DFT results

formula; space group; functional; valence spin splitting [meV]; valence spin splitting coefficient α [eV Å]; conduction spin splitting [meV]; conduction spin splitting coefficient α [eV Å]
Rb5AuH4; C2/m; r2SCAN + spin-orbit coupling; 0.00; 0.00; 0.00; 0.00
Tl₂Ca₂US₆; C2/m, no. 12; r2SCAN + spin-orbit coupling; 0.00; 0.00; 0.00; 0.00